Computed values

When gaseous Al(NH2) (name: amidoaluminium) is calculated with binary-encounter-Bethe (BEB) theory on Hartree-Fock orbitals with an ωB97M-V threshold (remark: this method missed its lab check), the peak total electron-impact ionization cross section is 6.27 Å².

We ran ωB97M-V//ωB97X-D3(BJ) on the protonolysis reaction SiI(OCH3)3(g) + HI(g) → SiI2(OCH3)2(g) + CH3OH(g) and found that its Eckart tunneling factor at the highest transition state (100 °C) is 1, its Eckart tunneling factor at the highest transition state (200 °C) is 1, its Eckart tunneling factor at the highest transition state (300 °C) is 1 and its Eckart tunneling factor at the highest transition state (400 °C) is 1.

When the reaction O-Fe(C5H5)* + N2H4 → O-Fe(NHNH2)* + CpH (co-reactant's ligand exchange; following O-H* + FeCp2 → O-Fe(C5H5)* + CpH; the grafted Fe is bonded to one O and one OH of the surface) on hydroxylated α-cristobalite SiO2(101) with 4.9 single silanols per nm² (1.63 nm² slab cell) is calculated with transition-state theory on rev-vdW-DF2//r2SCAN+rVV10 (remark: r2SCAN+rVV10 missed its lab check on barriers; a lower path may exist; the products lie above the transition state), the log10 of the rate of crossing the barrier in s⁻¹ (from the gas at 1 Torr, per free site, 200 °C) is -1.3, the log10 of the rate of crossing the barrier in s⁻¹ (from the gas at 1 Torr, per free site, 300 °C) is -0.9, the log10 of the rate of crossing the barrier in s⁻¹ (from the gas at 1 Torr, per free site, 400 °C) is -0.6, the log10 of the rate constant of crossing the barrier in s⁻¹ (from the adsorbed state, 100 °C) is -3.4, the log10 of the rate constant of crossing the barrier in s⁻¹ (from the adsorbed state, 200 °C) is -0.1 and the log10 of the rate constant of crossing the barrier in s⁻¹ (from the adsorbed state, 300 °C) is 2.1.

We ran PBE0-D3(BJ)/SMD//B3LYP-D4 on the oxidation of the SiGe model compound Ge(GeH3)(SiH3)2–H at the Ge–H bond with HO2⁻ in aqueous solution (extra explicit H2O: 3, etchant: 1 mol/L, mechanism: one-step oxidation) (remark: this method missed its lab check) and found that its Gibbs energy of the reactant complex relative to the separated reactants (25 °C) is 17.5 kJ/mol, its Gibbs energy of the transition state relative to the separated reactants (Ge-O forms, H-O forms, Ge-H breaks and O-O breaks, 25 °C) is 104.4 kJ/mol and its Gibbs energy of the product complex relative to the separated reactants (25 °C) is -330.1 kJ/mol.

We ran DD-PBE0 on an O vacancy with one H inside, in amorphous InSbO (cation ratio In:Sb = 5:1) (mean over sites, EF = Ec, versus ½O2 and ½H2) (remark: a learned potential made the glass; not checked against measurements) and found that its formation energy (charge +1) is 2.94 eV.

When gaseous AlBr3(SMe2) (name: tribromo(dimethyl sulfide)aluminium) is calculated with binary-encounter-Bethe (BEB) theory on G0W0 levels//ωB97X-D3(BJ) (remark: not checked against measurements), the electron-impact ionization rate coefficient (Maxwellian electrons, kT = 2 eV) is 8.1e-16 m³/s, the electron-impact ionization rate coefficient (Maxwellian electrons, kT = 3 eV) is 6.6e-15 m³/s, the electron-impact ionization rate coefficient (Maxwellian electrons, kT = 5 eV) is 4.2e-14 m³/s and the electron-impact ionization rate coefficient (Maxwellian electrons, kT = 10 eV) is 2e-13 m³/s.

When an O atom (bonded to 1 In and 2 Ga; 3.05 Å from the defect) at interstitial H (charge -1; as H on metal; nearest metals In at 1.8 Å, In at 3.0 Å, Ga at 3.1 Å, Ga at 3.2 Å and Ga at 3.2 Å) in amorphous indium gallium zinc oxide with an atomic ratio of In:Ga:Zn = 1:4:1 is calculated with r2SCAN (remark: not checked against measurements; a learned potential made the glass; usually not the lowest form at this charge; includes a lasting rearrangement of the glass; without the cell's charged background, about 0.2 eV higher per unit of positive charge; with the core hole its sign may differ), the initial-state O 1s binding-energy shift (relative to its element's mean in the defect-free film) is 0.07 eV and the initial-state O 1s binding-energy shift (relative to the same atom without the defect) is 0.13 eV.

When an O atom (bonded to 3 Ga; 2.64 Å from the defect) at an O vacancy with one H 3.0 Å away (charge -1; as H on metal; the missing O was bonded to 3 Ga; the metals nearest to the vacant site are Ga at 1.0 Å, Ga at 1.8 Å, Ga at 2.5 Å, Ga at 3.0 Å and Ga at 3.2 Å) in Ga2O3 in the amorphous phase is calculated with r2SCAN (remark: such values missed their lab check; a learned potential made the glass; metals trap two of the electrons; includes a lasting rearrangement of the glass), the quadrupole coupling C_Q of ¹⁷O is 6.58 MHz and the field-gradient asymmetry η is 0.17.

We ran RPBE + transition-state theory with a kT/h prefactor on a Ge dangling bond with three Ge back-bonds in the near-interface region of Ge(001) covered by GeO2 (1.5 Å into the Ge from interface 2, total charge 0, reaction: Ge-H + H2O → Ge-OH + H2) (remark: one path at one site in one model; not checked against measurements) and found that its log10 of the zero-point-corrected forward rate per second (at 125 °C) is -6.1 and its log10 of the zero-point-corrected forward rate per second (at 400 °C) is 1.9.

We ran r2SCAN on Be_W in a-W36Si14N50 (arithmetic mean over sites) (remark: not checked against measurements; a learned potential made the glass; other atoms move most in some hops; sites were chosen for an easy hop of the host's atom) and found that its barrier to hop into a neighbouring W vacancy is 0.83 eV.

We ran PBEsol on r2SCAN+rVV10 geometries on a wurtzite Al0.67Sc0.33N(0001) capacitor with short-circuited Pt(111) electrodes (8 cation planes thick, ordered alloy with zigzag chains of the rarer cation, fcc Pt strained to fit the film, abrupt single-domain model, polarized from bottom to top, with one added N atom in the layer of cation plane 2 from the bottom, one per 55 Å², neutral cell) (remark: not checked against measurements) and found that its formation energy of the added N (relative to N2 at 0 K, uncorrected) is 2.46 eV.

When the monocation [Pd(C2HO4)(H2O)3]⁺ in water solution (square planar, singlet, ligand bound by 1 carboxyl O, protonated at carboxyl O; ligand, in any protonation state: oxalate) is calculated with ωB97M-V/SMD//B3LYP-D4 with 12 explicit outer waters, the total intrinsic atomic orbital charge on the outer waters is 0.50 e.

When aq. HO2⁻ oxidation of Si(OH)3-Ge(GeH3)3 (Si-Ge bond, cluster model for SiGe) (explicit solvation by 3 extra waters, 1 molar etchant, oxidation in more than one elementary step) is calculated with ωB97M-V/C-PCM//B3LYP-D4 (remark: this method missed its lab check), the Gibbs energy of the first transition state relative to the separated reactants (Si-O forms, 25 °C) is 9.9 kJ/mol, the Gibbs energy of the intermediate relative to the separated reactants (adduct, 25 °C) is -15.3 kJ/mol, the Gibbs energy of the second transition state relative to the separated reactants (Ge-O forms, Si-Ge breaks, O-O breaks and H transfer, 25 °C) is -8.7 kJ/mol and the Gibbs energy of the product complex relative to the separated reactants (25 °C) is -453.5 kJ/mol.

When the gas-phase oxidative addition NbHCp2 + NH3 → NbH2(NH2)Cp2 is calculated with transition-state theory with Eckart tunneling on PW6B95-D3(BJ)//ωB97X-D3(BJ) (remark: the same calculation in ωB97M-V missed its lab check on rates; needs a change of spin, so may be far slower; another path, which needs no crossing of spins, may set the rate; may be far slower at low pressure), the log10 of the rate constant in cm³ molecule⁻¹ s⁻¹ (100 °C, singlet path, high-pressure limit) is -20.5, the log10 of the rate constant in cm³ molecule⁻¹ s⁻¹ (200 °C, singlet path, high-pressure limit) is -19.2, the log10 of the rate constant in cm³ molecule⁻¹ s⁻¹ (300 °C, singlet path, high-pressure limit) is -18.3 and the log10 of the rate constant in cm³ molecule⁻¹ s⁻¹ (400 °C, singlet path, high-pressure limit) is -17.6.

When diffusion of the pair of substitutional S and a vacancy on Al sites along the Σ3 (111)[1-10] symmetric tilt grain boundary in CsCl-type IrAl is calculated with RPBE (remark: not checked against measurements), the migration barrier in the easiest direction minus the bulk's, plus the segregation energy is -0.64 eV.

When germanium incorporated on the bismuth sublattice in alpha-Bi2Te3 is calculated with r2SCAN+rVV10 with HSE06 band edges (remark: this method missed its lab check), the highest stable charge is 0.00 e and the lowest stable charge is -1 e.

When gaseous LaCl3(CO) (name: carbonyltrichlorolanthanum) is calculated with r2SCAN-D4//ωB97X-D3(BJ) (remark: not checked against measurements), the vertical ionization energy is 10.17 eV, the adiabatic ionization energy is 9.76 eV, the vertical electron affinity is 1.02 eV, the adiabatic electron affinity is 2.00 eV and the anion vertical detachment energy is 2.70 eV.

We ran ωB97M-V/SMD//B3LYP-D4 on aqueous Si-O scission with H3PO4 as the etching species (SiF3-OSiF3 cluster for SiO2) (explicit solvation by 3 further H2O, 1 mol dm⁻³ etchant, by an associative mechanism) (remark: this method missed its lab check) and found that its electronic energy of the reactant complex relative to the separated reactants is -49.8 kJ/mol, its electronic energy of the first transition state relative to the separated reactants (Si-O forms and H transfer) is -48.1 kJ/mol, its electronic energy of the first intermediate relative to the separated reactants (adduct) is -74.1 kJ/mol, its electronic energy of the second transition state relative to the separated reactants (Si-O forms) is -57.3 kJ/mol, its electronic energy of the second intermediate relative to the separated reactants (adduct) is -83.1 kJ/mol and its electronic energy of the third transition state relative to the separated reactants (Si-O breaks and 2 H transfers) is -37.7 kJ/mol.

We ran HSE06 ΔSCF on r2SCAN+rVV10 geometries on a W atom (in F5W; bonded to 5 F, and to O of the surface) of the adsorbed product of the step O-H* + WF6 → O-WF5* + HF on GaAs(110) with 1 ML of OH on Ga and 1 ML of H on As (1 ML = one per top-layer atom of that element) (surface concentration Γ = 0.74 nm⁻²) (remark: its lab check passed, but had no case like this; the surface is metastable, as it has a lower form; its calibration, in a metal, may not carry over; the product may have lower forms; less sure, as electrons probably drifted into a level that the hole pulls down; functionals disagree widely; less sure for a transition metal in a compound) and found that its core-level W 4f7/2 binding energy (from the vacuum level of the adsorbate-free surface, calibrated to one measured line) is 41.74 eV.

We ran r2SCAN with semicore states on a Ga atom (bonded to 5 O at 1.87 to 2.07 Å) in amorphous indium-gallium oxide (2:1 In:Ga) (non-defective cell, melt-quench realization 4) (remark: such values missed their lab check; a learned potential made the glass) and found that its quadrupole coupling C_Q of ⁷¹Ga is 32.1 MHz.

We ran ωB97M-V/SMD//B3LYP-D4 on the aqueous cleavage of the Sn-O bond of Sn(CH3)2(OH)-OSn(OH)2CH3 (a cluster model of a tin-oxo resist) by HCl (3 further explicit waters, etchant at 1 mol/L, its parts already together, a path on which the metal first binds the new group) (remark: this method missed its lab check; the change with temperature is unreliable; the vibrations don't confirm a saddle; a lower path may exist; the metal has fewer neighbors than in many solids, so may react far more easily than its film; the metal may hold too few waters; ωB97M-V's barriers on metals are below measured ones; forms with a further bridge, which can be much lower, were left out) and found that its Gibbs energy barrier at 80 °C (largest rise from the reactants or any minimum reached first) is 23.6 kJ/mol and its log10 of the Eyring rate per bond in s⁻¹ (80 °C, 1 mol/L of preassociated etchant) is 9.4.

When an ordered monolayer of the amine C12H27N (R-NH2 → RNH2*, R = dodecyl) on clean Pd(111) single-crystal surface (packing density 5.09 molecules/nm², 1 per supercell) is calculated with r2SCAN+rVV10 on rev-vdW-DF2 geometries (remark: not checked against measurements; r2SCAN+rVV10's magnetism here may be an artefact), the reaction energy per molecule (from the uncoated surface and the gas, negative if favourable) is -1.83 eV and the work function of the uncoated surface is 5.34 eV.

When Cl on C's site next to Ga on Si's site in 4H-SiC (P63mc) (4H polytype, charge -1, spin 1/2, on the hexagonal site of C and the hexagonal site of Si, about C1 symmetry, nucleus: C with 4 Si at 1.83 to 1.89 Å, 1.83 Å from the atom with the most spin) is calculated with DD-PBE0 on HSE06 geometries, the isotropic ¹³C hyperfine coupling a is 21.4 MHz, the axial ¹³C hyperfine coupling b (A∥ = a + 2b) is 2.79 MHz and the net spin on the atom (in its Voronoi cell) is 0.033 electrons.

We ran PBEsol on HSE06 geometries on Pd on Sn's site in rutile SnO2 (P42/mnm) (charge +1, spin 1/2, about C2v symmetry, nucleus: Pd with 6 O at 1.95 to 2.00 Å, part of the defect, 1.95 Å from the atom with the most spin) (remark: transition-metal guests' couplings missed their lab check; the orbital term is left out, and may be large) and found that its axial ¹⁰⁵Pd hyperfine coupling b (A∥ = a + 2b) is 15.2 MHz.

When the transition state for the gas-phase protolysis reaction BHCl2 + H2 → BH2Cl + HCl (on the singlet surface) is calculated with ωB97X-D3(BJ), the magnitude of the imaginary frequency is 950 cm-1, the B-H distance (additional bond between the two reactants) is 1.47 Å, the B-H Mayer bond order (additional bond between the two reactants) is 0.18 and the total Hirshfeld charge on the first reactant's atoms is -0.13 e.

We ran RPBE//rev-vdW-DF2 on Si3H8 adsorbed on Si-terminated CoSi2(111) precovered with 9.0 Cl per nm² (simulation cell of 1.12 nm² in the surface plane) (remark: the same calculation in rev-vdW-DF2 missed its lab check on clean surfaces; the surface itself rearranges; may include a further rebuilding of the surface) and found that its adsorption energy (negative if bound) is 0.21 eV and its change in adsorption energy from the clean surface (positive if weaker) is -0.07 eV.

When the reaction Si3H8* → SiH3SiHSiH3* + H* on Si-terminated IrSi(011) (axes b < a < c) precovered with 2.5 CH2CHCH2 per nm² (1.57 nm² cell) is calculated with harmonic transition-state theory on RPBE//rev-vdW-DF2 (remark: the layer rearranges into a higher form than its reference, and a lower one may exist), the log10 of the reaction probability per collision from the gas (300 °C, if the layer doesn't block it) is -22.6.

When CH3CH2I(ads) → CH2CH2I(ads) + H(ads) on Ru(0001) at a CH2CHCHCH2 precoverage of 2.0 nm⁻² (simulation cell of 1.02 nm² in the surface plane) is calculated with optB88-vdW//rev-vdW-DF2 (remark: not checked against measurements; an adsorbed state may be short-lived), the reaction energy (each species adsorbed separately) is 0.25 eV.

We ran PBEsol (partly with r2SCAN force constants) + T-matrix on magnesium at an interstitial site in diamond (C) (q = +2) (remark: not checked against measurements; from a small supercell, whose images affect the defect strongly) and found that its lowest resonant phonon-scattering frequency (sharp or broad, from the scattering phase shifts) is 11 THz.

When the reaction Hf(CH3O)(MeCp)(CH3)* → Hf(CH3O)(CH3)* + (MeCp)* on Hf/N-terminated HfN(100) is calculated with RPBE//rev-vdW-DF2, the activation barrier from the adsorbed reactant is 1.60 eV.

We ran r2SCAN+rVV10 on an isolated Mo adatom at the B-type step (triangular microfacet) on Ti(0001) (remark: this method missed its lab check on barriers; the adatom is metastable, as it's lower once it enters or rearranges the surface; it may sink or react before it hops) and found that its hopping barrier along the step's foot is 0.369 eV, its barrier for descending the step by a hop, from its upper edge is 1.188 eV and its barrier for descending the step by exchange, from its upper edge is 0.026 eV.

When zinc incorporated on the gallium sublattice complexed with an arsenic vacancy in CuAu-I ordered In0.5Ga0.5As (P-4m2, No. 115) (In and Ga in alternate (001) planes (the real alloy is mostly random), charge 0, atom: Zn with 3 As at 2.39 to 2.40 Å, part of the defect) is calculated with r2SCAN ΔSCF (remark: such values missed their lab check, which had only other elements; one k-point can split like atoms by about 0.3 eV), the core-level Zn 2p binding-energy shift (relative to Zn on Ga's site at charge -1) is 0.70 eV, the initial-state part of the Zn 2p shift (relative to Zn on Ga's site at charge -1) is 0.61 eV and the final-state (screening) part of the Zn 2p shift (relative to Zn on Ga's site at charge -1) is 0.09 eV.